hexagonal gallium nitride, cadmium replacing gallium next to tin replacing gallium (CdGa–SnGa), charge +1, spin 1/2, about Cs symmetry by PBEsol on HSE06 geometries => total spin population on the Cd atoms 0.04 electrons, total spin population on the Ga atoms 0.00 electrons, total spin population on the N atoms 0.96 electrons, total spin population on the Sn atoms 0.00 electrons
MgO in Fm-3m, Cd on Mg's site, charge +1, spin 1/2, about D2h symmetry by r²SCAN on HSE06 geometries => total spin population on the Cd atoms 0.12 electrons, total spin population on the Mg atoms -0.01 electrons, total spin population on the O atoms 0.89 electrons
zinc-blende indium phosphide, cadmium replacing indium next to cadmium replacing indium (CdIn–CdIn), charge -1, spin 1/2, about C2v symmetry by PBEsol on HSE06 geometries (remark: probably depends on the cell's size) => total spin population on the Cd atoms 0.05 electrons, total spin population on the In atoms 0.06 electrons, total spin population on the P atoms 0.90 electrons